r²SCAN+rVV10 gives Rb3AuHCl in #11 an electric field gradient (EFG) V_zz at gold nuclei of 0.95 ×10²¹ V/m², an Au quadrupolar asymmetry parameter η_Q of 0.39, an Au NQCC (absolute value) of 12.6 MHz and a highest-frequency Au NQR line of 6.47 MHz.
r²SCAN+rVV10 shifted to the HSE06 gap gives C13H11BrO2 in P21 an Abbe number of 7.7.
r2SCAN predicts that gold-197 Mössbauer spectra of CaAuScSe3 in #11 has an Au quadrupole splitting of 2.09 mm/s, an electric field gradient (EFG) V_zz at gold nuclei of 19.6 ×10²¹ V/m² and an Au quadrupolar asymmetry parameter η_Q of 0.14.
HSE06 with spin–orbit coupling gives In0.1875Al0.8125As0.3125Sb0.6875/AlSb on GaSb(001) a conduction band discontinuity ΔE_c (positive if higher in the second layer) of 0.026 eV.
r2SCAN gives Fe2AlSi in #123 an energy of the lowest-lying plasmon of 23.20 eV and a hyperbolic bandwidth of 0.00 eV.
r2SCAN predicts that Ba2PdPt4Ge3 in #115 has an electric field gradient (EFG) V_zz at palladium nuclei of -0.27 ×10²¹ V/m².
r²SCAN with spin–orbit coupling predicts that CuCoMnO4 in P4122 has a Mn orbital magnetic moment (spin quantization axis along c) of -0.011 Bohr magnetons and a m_L(Mn) with spins along the a direction of -0.011 Bohr magnetons.
r²SCAN with spin–orbit coupling gives HfCoAs2 in P4/nmm a magnetic anisotropy energy density of 0.10 MJ/m³ and a magnetocrystalline anisotropy energy of 0.042 meV per magnetic atom.